Calculated properties

With optB88-vdW//r2SCAN+rVV10, we obtain for an inhibitor layer of dichlorodimethylsilane (bound by SiMe2Cl2 + H* → SiC2H6Cl* + HCl) on non-crystalline HfO2 with 6.7 surface OH groups per square nanometer (1.19 nm² periodic slab model) (remark: r2SCAN+rVV10 missed its lab check on layers' densities and losses; one patch of a glass that a learned potential made) a θ_sat, until sites run out or further molecules gain over 1.1 eV less than the first of 3.3 molecules per nm².
With r2SCAN+rVV10, we obtain for the reaction [C4H9S]* + MoO2(acac)2 → acac* + [C4H9S]MoO2(acac) (MoO2(acac)2 = bis(acetylacetonato)dioxomolybdenum) at a full inhibitor layer of butanethiol (bound by BuSH → C4H9S* + ½ H2; 5.6 per nm²), less one molecule per cell, on bare TiN(100) (1.78 nm² cell) (remark: not checked against measurements; a higher saddle may lie on the way; a structure isn't fully relaxed; from a constrained structure, not a true saddle; the reference layer relaxed to a lower form) an ETS − E(separated reactants) of 2.04 eV.
With r2SCAN+rVV10, we obtain for the reaction C2H5S* → C2H4 + SH* at a full inhibitor layer of diethyl disulfide (bound by Et2S2 → 2 C2H5S*; 2.7 per nm²) on bare W(110) surface (1.48 nm² periodic slab model) (remark: this method missed its lab check on layers' densities and losses) an energy barrier to reaction of 1.42 eV and a largest barrier from a minimum on the path itself of 2.26 eV.
Calculations on the reaction Ni(dmap)2 → Ni(dmap)* + dmap* (Ni(dmap)2 = bis(1-dimethylamino-2-propoxo)nickel) on bare Ru(0001) surface (1.57 nm² periodic slab model) with r2SCAN+rVV10 (remark: this method missed its lab check on barriers; the saddle may be that of another motion) yield an ETS − E(separated reactants) of -3.19 eV.
With rev-vdW-DF2//r2SCAN+rVV10, we obtain for the reaction [C6H5O3P]H* + MoO2Cl2 → [C6H5O3P]MoO2Cl* + HCl at a full inhibitor layer of phenylphosphonic acid (bound by PhPO3H2 + OH* → PC6H6O3* + H2O; 3.4 per nm²), less one molecule per cell, on amorphous SiO2 with 4.1 OH per nm² (1.45 nm² cell) (remark: not checked against measurements; a chelated product may be lower; one patch of a glass that a learned potential made; the slab has a lower form) a ΔE_rxn (separated reactants → adsorbed products) of -0.41 eV and a ΔE_rxn (separated reactants → separated products) of -0.10 eV.
With transition-state theory on optB88-vdW//r2SCAN+rVV10, we obtain for the reaction [C4H9S]* + Cu(hfac)2 → hfac* + [C4H9S]Cu(hfac)* (Cu(hfac)2 = bis(hexafluoroacetylacetonato)copper) at a full inhibitor layer of butanethiol (bound by BuSH → C4H9S* + ½ H2; 6.1 per nm²) on bare Cu(111) (1.48 nm² cell, gas at 10 Pa) (remark: not checked against measurements; a higher saddle may lie on the way; a surface atom is drawn up, over an unknown barrier; an inhibitor lifts off the surface, over an unknown barrier; from a constrained structure, not a true saddle; includes a rearrangement of the surface; the top may be a constrained point on the way into the layer; with estimated vibrations) an Arrhenius activation energy of the reaction from the adsorbed state at 250 °C of 2.10 eV, a log10 of the rate constant from the adsorbed state in s⁻¹ at 250 °C of -6.2 and a log₁₀ of the forward reaction rate per surface site (s⁻¹) at 250 °C, back reaction ignored of -7.6.